First-principles data

crystal	space group	case	functional	remark	result
β-Si$_{3}$N$_{4}$	-	strontium replacing silicon (SrSi), defect charge -2, off-center Sr resembling an interstitial next to a vacancy, scattering by free carriers excluded, 1e20 defects per cm³	PBEsol (partly with r2SCAN force constants) + T-matrix and Boltzmann transport	the same calculation in r2SCAN missed its lab check on dopants that give free carriers; the defect's scattering is probably a little low; this method makes the pure crystal's conductivity far too high	average inverse relaxation time for phonon-defect scattering at 2 THz 5.3 ns⁻¹; average inverse relaxation time for phonon-defect scattering at 3 THz 55 ns⁻¹; average inverse relaxation time for phonon-defect scattering at 4 THz 110 ns⁻¹; average inverse relaxation time for phonon-defect scattering at 6 THz 190 ns⁻¹; average inverse relaxation time for phonon-defect scattering at 8 THz 240 ns⁻¹; average inverse relaxation time for phonon-defect scattering at 12 THz 200 ns⁻¹
monoclinic HfO$_{2}$	No. 14	phosphorus replacing oxygen (PO), 3-fold O site, q = -1, relaxed with P off-center, no phonon–carrier scattering, defect density 1e20 cm⁻³	r2SCAN + T-matrix and Boltzmann transport	this method missed its lab check on dopants that give free carriers; the defect's scattering is probably a little low; the host's anharmonic force constants fit less well than usual	average inverse relaxation time for phonon-defect scattering at 1.5 THz 5.7 ns⁻¹; average inverse relaxation time for phonon-defect scattering at 2 THz 34 ns⁻¹; average inverse relaxation time for phonon-defect scattering at 3 THz 81 ns⁻¹; average inverse relaxation time for phonon-defect scattering at 4 THz 81 ns⁻¹; average inverse relaxation time for phonon-defect scattering at 6 THz 130 ns⁻¹; average inverse relaxation time for phonon-defect scattering at 8 THz 150 ns⁻¹